DFT results

We ran VASP (PBEsol) on 4H-SiC with aluminum doping of 10^17.7 cm⁻³ for a growth temperature of 2200 °C and an anion share of 1 and found that its log10 of the holes per cm³ is 17.23, its acceptor level is 0.160 eV, its log10 of the solubility per cm³ is 20.70 and its supersaturation is -1.98 eV. When beryllium-doped BP with a dopant concentration of 10^19.6 cm⁻³, grown at 1100 °C with anion share 0.5 and a hydrogen partial pressure of 10^0 bar is calculated with VASP (PBEsol with hybrid band edges), the log10 of the holes per cm³ is 19.59, the acceptor level is 0.0792 eV, the log10 of the solubility per cm³ is 18.90 and the supersaturation is 0.394 eV. When MoSe₂ (dopant: Nb, doping density: 10^18/cm³, growth: 900 °C at anion share 1) is calculated with VASP (PBEsol with hybrid band edges), the log10 of the holes per cm³ is 17.32, the acceptor level is 0.147 eV, the log10 of the solubility per cm³ is 20.33 and the supersaturation is -0.931 eV. When SnS (dopant: K, doping density: 10^19.95/cm³, growth: 500 °C at anion share 0.98) is calculated with VASP (PBEsol), the log10 of the holes per cm³ is 19.99, the log10 of the compensating charge per cm³ is 13.92 and the supersaturation is 0.0186 eV.